Calculated properties

| crystal | space group | case | theory | remark | result |
|---|---|---|---|---|---|
| 4H-SiC | - | Ta interstitial, 4H polytype, charge 0, spin 1/2, about C3v symmetry, nucleus: Si with 4 C at 1.86 to 2.00 Å and 1 Ta at 2.47 Å, 2.47 Å from the atom with the most spin, mean of 3 alike | r2SCAN on HSE06 geometries | - | spin density integrated over the atom's Voronoi cell 0.048 electrons |
| c-Si | - | In–Sn defect pair (In_Si–Sn_Si), charge 0, spin 1/2, about C3v symmetry, nucleus: Si with 4 Si at 2.35 to 2.36 Å, 5.86 Å from the atom with the most spin, mean of 3 alike | HSE06 | - | spin density integrated over the atom's Voronoi cell 0.015 electrons; integrated s spin density inside the atomic PAW sphere 0.001 electrons; net p-electron spin within the atom's projector augmented-wave sphere 0.006 electrons; d-orbital spin population in the atom's PAW sphere 0.001 electrons |
| monoclinic HfO2 | P21/c | La on Hf's site, charge +1, spin 1, about C1 symmetry, nucleus: Hf with 7 O at 2.02 to 2.29 Å, 3.92 Å from the atom with the most spin | PBEsol on HSE06 geometries | a lower, rearranged state exists | spin density integrated over the atom's Voronoi cell 0.006 electrons |
| beta-Si3N4 | - | Ge–O defect pair (Ge_Si–O_i), charge -1, spin 1/2, about C1 symmetry, nucleus: Si with 4 N at 1.71 to 1.74 Å, 2.84 Å from the atom with the most spin | PBEsol on HSE06 geometries | this charge is never the stable one | spin density integrated over the atom's Voronoi cell 0.002 electrons |
| α-quartz SiO2 | P3221 | interstitial Si, charge +1, spin 1/2, about C1 symmetry, nucleus: Si with 2 O at 1.61 to 1.85 Å and 1 Si at 2.30 Å, part of the defect and with the most spin | DD-PBE0 on HSE06 geometries | the state is in doubt | spin density integrated over the atom's Voronoi cell 0.581 electrons |
| zinc-blende SiGe | - | C interstitial, an ordered alloy, charge +1, spin 1/2, about C2v symmetry, nucleus: C with 2 Si at 1.84 Å and 1 Ge at 1.88 Å, part of the defect and with the most spin | DD-PBE0 on HSE06 geometries | sensitive to the k-mesh | spin density integrated over the atom's Voronoi cell 0.438 electrons |
| hafnon (HfSiO4) | - | oxygen–silicon divacancy (Vac_O–Vac_Si), charge -1, spin 1/2, about C1 symmetry, nucleus: Si with 4 O at 1.62 to 1.63 Å, 5.46 Å from the atom with the most spin | DD-PBE0 on HSE06 geometries | this charge is never the stable one | spin density integrated over the atom's Voronoi cell 0.000 electrons |